## Ag<sub>2</sub>AuSn intermetallic (space group P3m1), in the unit cell of Ag<sub>2</sub>CuSn
LDA results
mean Fermi speed: 9.875 10⁵ m/s

## ZrN (space group P63/mmc)
r²SCAN results
remark: doubtful
mean Fermi speed: 4.638 10⁵ m/s

## L12 FePd3 (space group Pm-3m)
EAM (force field) results
remark: without LO-TO splitting
top zone-centre optical mode: 227 cm⁻¹

## NbWS<sub>2</sub>Se<sub>2</sub> (space group P3m1), -2.4% (0001) biaxial strain
r²SCAN results
electronic density of states near the Fermi level (within about 0.2 eV): 0.429 states/eV per atom

## niobium molybdenum sulfide (NbMo<sub>3</sub>S<sub>8</sub>) (space group P-6m2), under uniaxial strain of -0.75% in the [0001] direction
GFN1-xTB (tight binding) results
remark: doubtful: it relaxed to a cell whose proportions differ from the given one's by over 8%
electronic density of states near the Fermi level (within about 0.4 eV): 0.228 states/eV per atom
total energy per atom referenced to zero strain: 0.277 meV atom⁻¹
uniaxial tensile stress (negative in compression): -0.687 GPa

## In<sub>4</sub>Ga<sub>2</sub>Sb<sub>3</sub>As<sub>3</sub> (space group Cm)
PET-MAD-S 1.6 (machine-learned potential) results
lowest q = 0 optical phonon frequency ν<sub>opt</sub> (minus sign if imaginary): 37.78 cm⁻¹

## CuCo intermetallic (space group P-6m2), in the unit cell of RhCo
PBEsol results
electronic density of states near the Fermi level (within about 0.2 eV): 1.165 states/eV per atom
mean Fermi speed: 2.815 10⁵ m/s
DOS spin polarization near E<sub>F</sub>: -69.99 %
largest on-site spin moment: 1.764 μB

## iron arsenide (FeAs) (space group P6<sub>3</sub>/mmc)
WC results
remark: not the ground state
electronic density of states near the Fermi level (within about 0.2 eV): 0.867 states/eV per atom
mean Fermi speed: 3.374 10⁵ m/s
DOS spin polarization near E<sub>F</sub>: -31.24 %
largest on-site spin moment: 0.882 μB
experimental value: FeAs (MnP type, Pnma): ordered moment 0.51 μB (for Fe, double-helix order)

## PrCoB<sub>3</sub>C (space group Pbam)
PBE results
lattice parameter a: 5.832 Å
b-axis lattice constant: 11.31 Å
c lattice constant: 3.708 Å

## YSc2InN4 (space group Cmme)
PW91 results
electron band mass: 0.26 m0

## paraelectric LiNbO<sub>3</sub> (space group R-3c), -2% (11-20) biaxial strain
PBE results
calculated minimum direct band gap: 2.597 eV
experimental value: unstrained LiNbO3 (R3c): smallest direct gap 3.8 eV (single crystal, optical absorption)

## Si<sub>3</sub>GeO<sub>8</sub> (space group Pmm2)
PBE results
volume: 8.5 Å3/atom